DFT results

With transition-state theory on rev-vdW-DF2//r2SCAN+rVV10, we obtain for the reaction CCTBA → Co2(CO)5(C6H10)* + CO (CCTBA = dicobalt hexacarbonyl tert-butylacetylene) at a full inhibitor layer of (dimethylamino)trimethylsilane (bound by SiMe3(NMe2) + H* → SiC3H9* + C2H7N; 0.7 per nm²) on methylated a-SiO2 slab modeling SiOCH, bearing 2.8 Si-CH3 groups and 1.4 OH groups per nm² (10 Pa gas pressure, 1.45 nm² cell) (remark: not checked against measurements; its electronic state is in doubt; one patch of a glass that a learned potential made; the slab may have a lower form; with estimated vibrations) a log10 of the net turnover frequency in s⁻¹ at 150 °C, neglecting competing reactions of -24.8, a log10 of the net turnover frequency in s⁻¹ at 250 °C, neglecting competing reactions of -20.8 and a log10 of the net turnover frequency in s⁻¹ at 350 °C, neglecting competing reactions of -18.0. Calculations on the reaction CCTBA → Co2(CO)6* + C6H10* (CCTBA = dicobalt hexacarbonyl tert-butylacetylene) at a full inhibitor layer of butanethiol (bound by BuSH → C4H9S* + ½ H2; 5.6 per nm²), less one molecule per cell, on bare TiN(100) (1.78 nm² cell, gas at 10 Pa) with transition-state theory on optB88-vdW//r2SCAN+rVV10 (remark: not checked against measurements; a surface atom is drawn up, over an unknown barrier; from a constrained structure, not a true saddle; its electronic state is in doubt; the final products' energy is unknown; the inhibitors move aside, over an unknown barrier; the reference layer relaxed to a lower form; with estimated vibrations) yield a log10 of the net turnover frequency in s⁻¹ at 150 °C, neglecting competing reactions of -73.3, a log10 of the net turnover frequency in s⁻¹ at 250 °C, neglecting competing reactions of -59.7 and a log10 of the net turnover frequency in s⁻¹ at 350 °C, neglecting competing reactions of -50.5. With transition-state theory on HSE06-D3(BJ)//r2SCAN+rVV10, we obtain for the reaction [C4H10O3Si]H* + Hf(NMe2)4 → [C4H10O3Si]Hf(NMe2)3* + HNMe2 (Hf(NMe2)4 = tetrakis(dimethylamido)hafnium) at a full inhibitor layer of butyltrihydroxysilane (bound by Si(nBu)(OH)3 + OH* → SiC4H11O3* + H2O; 4.2 per nm²), less one molecule per cell, on amorphous HfO2 film surface with an areal OH density of 6.7/nm² (10 Pa gas pressure, 1.19 nm² cell) (remark: not checked against measurements; one patch of a glass that a learned potential made; the reference layer relaxed to a lower form; with estimated vibrations) a log10 of the net turnover frequency in s⁻¹ at 150 °C, neglecting competing reactions of 3.8, a log10 of the net turnover frequency in s⁻¹ at 250 °C, neglecting competing reactions of 2.3 and a log10 of the net turnover frequency in s⁻¹ at 350 °C, neglecting competing reactions of 1.2. Calculations on the reaction Ge-H* + MoOCl4 → Ge-MoOCl3* + HCl on H-covered Si0.5Ge0.5(100)-(2×1) in which both atoms of every dimer carry one H each (10 Pa gas pressure, 1.22 nm² cell) with transition-state theory on r2SCAN+rVV10 (remark: this method missed its lab check on sticking probabilities; an electron probably moves on adsorption; one random arrangement of the alloy; with estimated vibrations) yield a log10 of the net turnover frequency in s⁻¹ at 150 °C, neglecting competing reactions of -0.7, a log10 of the net turnover frequency in s⁻¹ at 250 °C, neglecting competing reactions of -0.5, a log10 of the net turnover frequency in s⁻¹ at 350 °C, neglecting competing reactions of -0.4 and a log10 of the net turnover frequency in s⁻¹ at 450 °C, neglecting competing reactions of -0.2. Calculations on the reaction Ru(chd)(CO)3 → Ru(chd)(CO)2* + CO (Ru(chd)(CO)3 = tricarbonyl(1,3-cyclohexadiene)ruthenium) on amorphous WO3 with an OH density of 4.1 nm⁻², as a model of native W oxide (10 Pa gas pressure, 1.46 nm² cell) with transition-state theory on r2SCAN+rVV10 (remark: this method missed its lab check on sticking probabilities; a lower path may exist; one patch of a glass that a learned potential made) yield a log10 of the net turnover frequency in s⁻¹ at 150 °C, neglecting competing reactions of -11.9, a log10 of the net turnover frequency in s⁻¹ at 250 °C, neglecting competing reactions of -9.6, a log10 of the net turnover frequency in s⁻¹ at 350 °C, neglecting competing reactions of -8.0 and a log10 of the net turnover frequency in s⁻¹ at 450 °C, neglecting competing reactions of -6.8. With transition-state theory on optB88-vdW//r2SCAN+rVV10, we obtain for the reaction MoO2Cl2 → MoO2Cl* + Cl* at a full inhibitor layer of (dimethylamino)trimethylsilane (bound by SiMe3(NMe2) + H* → SiC3H9* + C2H7N; 2.8 per nm²), less one molecule per cell, on wurtzite-phase ZnO(0001) hydroxylated to a coverage of 5.6 bridge-bonded OH per nm² (10 Pa gas pressure, 1.44 nm² cell) (remark: not checked against measurements; the polar slab has an unscreened field; the product can fall back, so it assumes a further step that takes 1 s; with estimated vibrations) a log10 of the net turnover frequency in s⁻¹ at 250 °C, neglecting competing reactions of 3.0, a log10 of the net turnover frequency in s⁻¹ at 400 °C, neglecting competing reactions of 2.6 and a log10 of the net turnover frequency in s⁻¹ at 550 °C, neglecting competing reactions of 1.0. With transition-state theory on ωB97M-V//r2SCAN+rVV10, we obtain for the reaction O-H* + Si(nPr)(OMe)3 → O-Si(nPr)(OMe)2* + MeOH (Si(nPr)(OMe)3 = trimethoxy(propyl)silane) on amorphous TiO2 film surface with an areal OH density of 4.1/nm² (10 Pa gas pressure, 1.46 nm² cell) (remark: r2SCAN+rVV10 missed its lab check on sticking probabilities; one patch of a glass that a learned potential made; the saddle covers only part of the step; the saddle may be that of another motion) a log10 of the net turnover frequency in s⁻¹ at 150 °C, neglecting competing reactions of 4.2, a log10 of the net turnover frequency in s⁻¹ at 250 °C, neglecting competing reactions of 3.5, a log10 of the net turnover frequency in s⁻¹ at 350 °C, neglecting competing reactions of 2.4 and a log10 of the net turnover frequency in s⁻¹ at 450 °C, neglecting competing reactions of 1.5. Calculations on the reaction Ru(EtCp)* + H2 → RuH* + EtCpH on amorphous MoO3 with 4.1 OH per nm² (a model of molybdenum's native oxide), carrying the product of O-H* + Ru(EtCp)(dmpd) → O-Ru(EtCp)* + Hdmpd (10 Pa gas pressure, 1.46 nm² cell) with transition-state theory on HSE06-D3(BJ)//r2SCAN+rVV10 (remark: not checked against measurements; from a constrained structure, not a true saddle; one patch of a glass that a learned potential made; the precursor's own reaction is doubtful; with estimated vibrations) yield a log10 of the net turnover frequency in s⁻¹ at 150 °C, neglecting competing reactions of -24.2, a log10 of the net turnover frequency in s⁻¹ at 250 °C, neglecting competing reactions of -18.1, a log10 of the net turnover frequency in s⁻¹ at 350 °C, neglecting competing reactions of -14.0 and a log10 of the net turnover frequency in s⁻¹ at 450 °C, neglecting competing reactions of -11.0. Calculations on the reaction [C8H18O3P]* + Mo(CO)6 → [C8H18O3P]Mo(CO)5* + CO at a full inhibitor layer of octylphosphonic acid (bound by OctPO3H2 → PC8H18O3* + ½ H2; 5.9 per nm²) on bare Mo(110) surface (10 Pa gas pressure, 1.54 nm² cell) with transition-state theory on rev-vdW-DF2//r2SCAN+rVV10 (remark: not checked against measurements; from a constrained structure, not a true saddle; the final products' energy is unknown; with estimated vibrations) yield a log10 of the net turnover frequency in s⁻¹ at 150 °C, neglecting competing reactions of -144.2, a log10 of the net turnover frequency in s⁻¹ at 250 °C, neglecting competing reactions of -117.3 and a log10 of the net turnover frequency in s⁻¹ at 350 °C, neglecting competing reactions of -99.1. Calculations on the reaction [C2F3O2]* + Ru(tmm)(CO)3 → [C2F3O2]Ru(tmm)(CO)2* + CO (Ru(tmm)(CO)3 = tricarbonyl(trimethylenemethane)ruthenium) at a full inhibitor layer of CF3COOH (bound by CF3COOH → C2O2F3* + ½ H2; 6.1 per nm²) on bare Cu(111) surface (10 Pa gas pressure, 1.48 nm² cell) with transition-state theory on optB88-vdW//r2SCAN+rVV10 (remark: not checked against measurements; a higher saddle may lie on the way; a spectator ligand has slipped on or left its metal; with estimated vibrations) yield a log10 of the net turnover frequency in s⁻¹ at 150 °C, neglecting competing reactions of -25.9, a log10 of the net turnover frequency in s⁻¹ at 250 °C, neglecting competing reactions of -21.2 and a log10 of the net turnover frequency in s⁻¹ at 350 °C, neglecting competing reactions of -17.9. With transition-state theory on optB88-vdW//r2SCAN+rVV10, we obtain for the reaction Hf(MeCp)2Me2 → C14H19Hf* + H* (by C-H scission; Hf(MeCp)2Me2 = dimethylbis(methylcyclopentadienyl)hafnium) at a full inhibitor layer of (dimethylamino)trimethylsilane (bound by SiMe3(NMe2) → SiC5H14N* + ½ H2; 2.0 per nm²), less one molecule per cell, on bare W(110) surface (10 Pa gas pressure, 1.48 nm² cell) (remark: not checked against measurements; other bonds change too; with estimated vibrations) a log10 of the net turnover frequency in s⁻¹ at 150 °C, neglecting competing reactions of 4.1, a log10 of the net turnover frequency in s⁻¹ at 250 °C, neglecting competing reactions of 4.1 and a log10 of the net turnover frequency in s⁻¹ at 350 °C, neglecting competing reactions of 4.0. With transition-state theory on r2SCAN+rVV10, we obtain for the reaction O-H* + Ru(C6H6)(chd) → O-Ru(C6H6)(chd·H)* (Ru(C6H6)(chd) = (benzene)(1,3-cyclohexadiene)ruthenium) on β-Si3N4(0001) with 6.0 OH and 6.0 NH per nm² (1.50 nm² cell, gas at 10 Pa) (remark: this method missed its lab check on sticking probabilities; a lower path may exist; the product can fall back, so it assumes a further step that takes 1 s; the saddle may be that of another motion; the slab has a lower form) a log10 of the net turnover frequency in s⁻¹ at 150 °C, neglecting competing reactions of -14.2, a log10 of the net turnover frequency in s⁻¹ at 250 °C, neglecting competing reactions of -14.4, a log10 of the net turnover frequency in s⁻¹ at 350 °C, neglecting competing reactions of -14.5 and a log10 of the net turnover frequency in s⁻¹ at 450 °C, neglecting competing reactions of -14.5.